Simulation summary

With PET-MAD, we obtain for the (001) surface of Nb2Zr2C3 (space group C2/m, monoclinic) a ΔE_ads of undissociated H2O (relaxed and computed with an ML potential) of -1.06 eV.

With PET-MAD, we obtain for the (112) surface of Cu6YSi2 (space group P4/mmm, tetragonal) a ΔE_ads of undissociated H2O (relaxed and computed with an ML potential) of -0.99 eV.

With PET-MAD, we obtain for the (012) surface of CoMn3B4 (space group Pm, monoclinic) a ΔE_ads of undissociated H2O (relaxed and computed with an ML potential) of -1.09 eV.

With PET-MAD, we obtain for the (011) surface of MnP-type palladium monogermanide a ΔE_ads of undissociated H2O (relaxed and computed with an ML potential) of -0.18 eV.